First-principles data

revPBE predicts that PtCu2 (No. 164) has an atomic volume of 14 A^3/atom.